Crystal  Symmetry  Functional  Theoretical band gap [eV]
SrMnZrN3  P21/m, monoclinic  DFT-r2SCAN  0.26
Mg14ZnGa  Amm2, orthorhombic  DFT-r2SCAN  0.00